According to optB88-vdW//rev-vdW-DF2, a (221) slab of Pt-Al compound PtAl$_2$ [No. 225] (outer planes as cut: Al2/Pt/Al2/Pt at depths of 0.0/0.5/1.0/1.5 Å) (remark: not checked against measurements; the surface reconstructs far from this termination) has a work function of 4.3 eV.
According to RPBE//rev-vdW-DF2, surface decomposition of SiFI* to SiF* + I* on the Si termination of Mo$_3$Si(110) (remark: not checked against measurements) has a ΔE$_{rxn}$ (species adsorbed separately) of -0.08 eV.